Simulation summary

r2SCAN meta-GGA predicts that Y2Cu3Al (P63/mmc) has a formation energy of -0.32 eV per atom.
r2SCAN meta-GGA gives the Sc-Mn-Rh compound Sc$_5$MnRh$_6$ (Immm) a formation energy of -0.99 eV per atom.
r2SCAN meta-GGA gives the Sc-Hf-Pt compound Sc$_4$HfPt$_5$ (P4/mmm) a formation energy of -1.25 eV per atom.
r2SCAN meta-GGA predicts that Ba2MgRhO6 (Fm-3m) has a formation energy of -2.19 eV per atom.